Simulation summary

We ran HSE06 on Pb3SnS4 (space group Amm2) (-0.8% biaxial strain parallel to (001)) and found that its calculated direct band gap is 1.372 eV.